According to r2SCAN+rVV10, Si2S3 [R-3, #148] has a density of 2.487 g/cm3, an average nearest-neighbour interatomic distance of 2.299 Å, an a of 5.805 Å, a c-axis length of 20.91 Å and a mean distance between the Si site and its first-shell neighbors of 2.306 Å.
At the r²SCAN level, LaCa3Se4 [Cmmm, #65] shows a density of 4.461 g/cm3, an average nearest-neighbour interatomic distance of 2.972 Å, an a of 8.478 Å, a b lattice parameter of 11.98 Å, a c-axis length of 4.215 Å and a mean distance d_avg of the 6 nearest atoms from the Ca site of 2.978 Å.